First-principles data

formula & space group & theory & result \\
\hline
Mn12P5 & I4/m & r2SCAN & Mn 3d electron count per atom (filled states) 5.8; occupied Mn 3d band center relative to the Fermi level -2.62 eV; P 3p electron count per atom (filled states) 4.0; occupied P 3p band center relative to the Fermi level -5.40 eV \\
Hf3Ti3NiSb2 & P-62m & r2SCAN & Sb 5s electron count per atom (filled states) 1.5; occupied Sb 5s band center relative to the Fermi level -10.56 eV; Sb 5p electron count per atom (filled states) 3.7; occupied Sb 5p band center relative to the Fermi level -3.96 eV \\
Nb14MoIn & P4/mmm & r2SCAN & Nb 4d electron count per atom (filled states) 4.2; occupied Nb 4d band center relative to the Fermi level -1.79 eV; Mo 4d electron count per atom (filled states) 5.2; occupied Mo 4d band center relative to the Fermi level -2.04 eV; In 5s electron count per atom (filled states) 1.0; occupied In 5s band center relative to the Fermi level -6.75 eV \\
ZrRhGe2 & Pbam & r2SCAN & Ge 4p electron count per atom (filled states) 2.8; occupied Ge 4p band center relative to the Fermi level -3.81 eV \\
triclinic Sb17S27 & P1 & r2SCAN+rVV10 & Sb 5s electron count per atom (filled states) 1.8; occupied Sb 5s band center relative to the Fermi level -8.56 eV; Sb 5p electron count per atom (filled states) 2.4; S 3p electron count per atom (filled states) 4.6; occupied S 3p band center relative to the Fermi level -2.89 eV \\
orthorhombic Cr-Ni-Rh compound Cr2Ni5Rh & Immm & r2SCAN & Cr 3d electron count per atom (filled states) 5.1; occupied Cr 3d band center relative to the Fermi level -2.22 eV; Ni 3d electron count per atom (filled states) 8.8; occupied Ni 3d band center relative to the Fermi level -2.15 eV; Rh 4d electron count per atom (filled states) 8.3; occupied Rh 4d band center relative to the Fermi level -3.34 eV \\
monoclinic FeSn2(BO3)2 & C2/m & r2SCAN+U+rVV10 & B 2p electron count per atom (filled states) 1.0; occupied B 2p band center relative to the valence band maximum -6.35 eV; O 2p electron count per atom (filled states) 5.0; occupied O 2p band center relative to the valence band maximum -4.69 eV \\
cubic Hf-Ni-Ir compound HfNi4Ir & F-43m & r2SCAN & Hf 5d electron count per atom (filled states) 3.2; occupied Hf 5d band center relative to the Fermi level -2.99 eV; Ni 3d electron count per atom (filled states) 8.8; occupied Ni 3d band center relative to the Fermi level -2.06 eV; Ir 5d electron count per atom (filled states) 8.1; occupied Ir 5d band center relative to the Fermi level -2.79 eV \\
orthorhombic Sc-Mg-Rh compound ScMgRh & Pnma & r2SCAN & Sc 3d electron count per atom (filled states) 1.8; occupied Sc 3d band center relative to the Fermi level -2.14 eV; Rh 4d electron count per atom (filled states) 8.7; occupied Rh 4d band center relative to the Fermi level -2.53 eV \\
Sr3Ni2Cu2As4 & P-3m1 & r2SCAN & Ni 3d electron count per atom (filled states) 8.9; occupied Ni 3d band center relative to the Fermi level -1.92 eV; Cu 3d electron count per atom (filled states) 9.8; occupied Cu 3d band center relative to the Fermi level -3.16 eV; As 4s electron count per atom (filled states) 1.7; occupied As 4s band center relative to the Fermi level -11.21 eV \\
monoclinic Cr2Mn5N2 (chromium manganese nitride) & C2/m & r2SCAN & Cr 3d electron count per atom (filled states) 5.0; occupied Cr 3d band center relative to the Fermi level -2.41 eV; Mn 3d electron count per atom (filled states) 5.5; occupied Mn 3d band center relative to the Fermi level -3.18 eV; N 2p electron count per atom (filled states) 4.4; occupied N 2p band center relative to the Fermi level -5.74 eV \\
hexagonal Zr-Rh-Au-Zn compound Zr3Rh2AuZn3 & P-62m & r2SCAN & Zn 3d electron count per atom (filled states) 9.9; occupied Zn 3d band center relative to the Fermi level -7.33 eV \\
tetragonal Rh-Pd-Cu compound RhPd12Cu3 & P4/mmm & r2SCAN & Rh 4d electron count per atom (filled states) 8.2; occupied Rh 4d band center relative to the Fermi level -2.48 eV; Pd 4d electron count per atom (filled states) 9.3; occupied Pd 4d band center relative to the Fermi level -2.71 eV; Cu 3d electron count per atom (filled states) 9.8; occupied Cu 3d band center relative to the Fermi level -2.03 eV \\
triclinic C20H14MnO10 & P-1 & r2SCAN+rVV10 & O 2p electron count per atom (filled states) 4.5; occupied O 2p band center relative to the valence band maximum -5.56 eV \\
monoclinic Ca2GaSbO6 & P21/c & r2SCAN & Sb 5p electron count per atom (filled states) 1.1; occupied Sb 5p band center relative to the valence band maximum -4.27 eV; O 2p electron count per atom (filled states) 5.1; occupied O 2p band center relative to the valence band maximum -1.75 eV \\
monoclinic Tl2BaNp3O12 (thallium barium neptunium oxide) & C2/m & r2SCAN+U & Tl 6s electron count per atom (filled states) 1.9; occupied Tl 6s band center relative to the valence band maximum -2.99 eV; Tl 6p electron count per atom (filled states) 0.4; occupied Tl 6p band center relative to the valence band maximum -2.80 eV; Ba 5p electron count per atom (filled states) 5.9; occupied Ba 5p band center relative to the valence band maximum -10.88 eV \\
tetragonal TlPuO (thallium plutonium oxide) & P4/nmm & r2SCAN & Tl 6s electron count per atom (filled states) 1.4; occupied Tl 6s band center relative to the Fermi level -6.18 eV; Tl 6p electron count per atom (filled states) 1.7; occupied Tl 6p band center relative to the Fermi level -2.09 eV; Pu 6d electron count per atom (filled states) 1.5; occupied Pu 6d band center relative to the Fermi level -4.59 eV \\
orthorhombic Ba2La4CuPtO10 & Cmmm & r2SCAN+U & Ba 5p electron count per atom (filled states) 5.9; occupied Ba 5p band center relative to the valence band maximum -12.10 eV; La 5d electron count per atom (filled states) 1.2; occupied La 5d band center relative to the valence band maximum -3.06 eV; La 4f electron count per atom (filled states) 0.2; occupied La 4f band center relative to the valence band maximum -2.18 eV \\
cubic Ba2AgTeO6 & Fm-3m & r2SCAN & Te 5p electron count per atom (filled states) 1.2; occupied Te 5p band center relative to the Fermi level -5.56 eV; O 2p electron count per atom (filled states) 5.2; occupied O 2p band center relative to the Fermi level -2.40 eV \\
monoclinic Zr-Ir-In compound Zr4Ir2In5 & P2/m & r2SCAN & Zr 4d electron count per atom (filled states) 3.0; occupied Zr 4d band center relative to the Fermi level -2.48 eV; Ir 5d electron count per atom (filled states) 7.9; occupied Ir 5d band center relative to the Fermi level -3.38 eV; In 5s electron count per atom (filled states) 1.1; occupied In 5s band center relative to the Fermi level -5.92 eV \\
orthorhombic Cs3RbOCl2 & Immm & r2SCAN+rVV10 & Cl 3p electron count per atom (filled states) 5.8; occupied Cl 3p band center relative to the valence band maximum -4.40 eV \\
orthorhombic La-Zn-Ga compound LaZn5Ga7 & Imm2 & r2SCAN & La 5d electron count per atom (filled states) 2.6; occupied La 5d band center relative to the Fermi level -2.94 eV; La 4f electron count per atom (filled states) 0.2; occupied La 4f band center relative to the Fermi level -1.23 eV; Zn 3d electron count per atom (filled states) 9.9; occupied Zn 3d band center relative to the Fermi level -8.04 eV \\
cubic Na-Li-Bi compound NaLi2Bi & Fm-3m & r2SCAN & Bi 6s electron count per atom (filled states) 1.7; occupied Bi 6s band center relative to the valence band maximum -10.30 eV; Bi 6p electron count per atom (filled states) 4.8; occupied Bi 6p band center relative to the valence band maximum -1.80 eV \\
monoclinic BaAs2Se4 & Cc & r2SCAN+rVV10 & Ba 5p electron count per atom (filled states) 6.0; occupied Ba 5p band center relative to the valence band maximum -13.03 eV; As 4s electron count per atom (filled states) 1.8; occupied As 4s band center relative to the valence band maximum -10.62 eV; As 4p electron count per atom (filled states) 2.9; Se 4p electron count per atom (filled states) 4.5 \\
SbNS & P21/c & r2SCAN+rVV10 & Sb 5s electron count per atom (filled states) 1.8; occupied Sb 5s band center relative to the valence band maximum -8.33 eV; Sb 5p electron count per atom (filled states) 2.4; occupied Sb 5p band center relative to the valence band maximum -2.75 eV; N 2p electron count per atom (filled states) 3.0; occupied N 2p band center relative to the valence band maximum -6.55 eV \\
hexagonal Cs4Rb2BiAs (cesium rubidium bismuth arsenide) & P-6m2 & r2SCAN+rVV10 & Bi 6p electron count per atom (filled states) 4.7; occupied Bi 6p band center relative to the valence band maximum -0.47 eV; As 4s electron count per atom (filled states) 1.8; occupied As 4s band center relative to the valence band maximum -8.40 eV; As 4p electron count per atom (filled states) 4.7; occupied As 4p band center relative to the valence band maximum -0.37 eV \\
orthorhombic SrLuCuSeS2 & Cmcm & r2SCAN & Lu 5d electron count per atom (filled states) 2.0; Lu 4f electron count per atom (filled states) 14; occupied Lu 4f band center relative to the valence band maximum -4.77 eV; Cu 3d electron count per atom (filled states) 9.7; occupied Cu 3d band center relative to the valence band maximum -2.02 eV; Se 4p electron count per atom (filled states) 5.0 \\
hexagonal LaPdP (lanthanum palladium phosphide) & P-6m2 & r2SCAN & P 3p electron count per atom (filled states) 3.8; occupied P 3p band center relative to the Fermi level -3.30 eV \\
tetragonal Ca2MgPt4Ge3 (calcium magnesium platinum germanide) & P-4m2 & r2SCAN & Pt 5d electron count per atom (filled states) 9.1; occupied Pt 5d band center relative to the Fermi level -3.81 eV; Ge 4s electron count per atom (filled states) 1.6; occupied Ge 4s band center relative to the Fermi level -9.28 eV; Ge 4p electron count per atom (filled states) 3.2; occupied Ge 4p band center relative to the Fermi level -3.86 eV \\
monoclinic PbNi3(P2O7)2 & P21/c & r2SCAN+U & Pb 6s electron count per atom (filled states) 1.9; occupied Pb 6s band center relative to the valence band maximum -4.92 eV; Pb 6p electron count per atom (filled states) 0.8; occupied Pb 6p band center relative to the valence band maximum -3.76 eV; Ni 3d electron count per atom (filled states) 8.2; occupied Ni 3d band center relative to the valence band maximum -2.35 eV \\
rhombohedral BaSr2TeO6 & R-3 & r2SCAN & O 2p electron count per atom (filled states) 5.2; occupied O 2p band center relative to the valence band maximum -1.70 eV \\
monoclinic Y4Nb2Sn3C3 (yttrium niobium tin carbide) & C2/c & r2SCAN & Y 4d electron count per atom (filled states) 2.0; Nb 4d electron count per atom (filled states) 4.0; occupied Nb 4d band center relative to the Fermi level -2.77 eV; Sn 5s electron count per atom (filled states) 1.4; occupied Sn 5s band center relative to the Fermi level -7.45 eV; Sn 5p electron count per atom (filled states) 2.8 \\